First-principles data

With DFT (r2SCAN), we obtain for trigonal KHgAlF6 [P-31c] a principal EFG component V_zz at the K site of -0.27 ×10²¹ V/m², an EFG asymmetry parameter η at the K site of 0.00, an absolute value of the nuclear quadrupole coupling constant of potassium of 0.400 MHz, a maximum potassium nuclear quadrupole resonance (NQR) frequency of 0.200 MHz, a principal EFG component V_zz at the Al site of 0.152 ×10²¹ V/m² and an EFG asymmetry parameter η at the Al site of 0.00.
With r²SCAN+rVV10 shifted to the HSE06 gap, we obtain for monoclinic C9H6CoN8O2 [C2] a refractive index at 589 nm for light polarized almost perpendicular to the bc plane of 1.70, a refractive index along the b axis at 589 nm of 1.86 and a refractive index at 589 nm at 5° to the c axis of 2.11.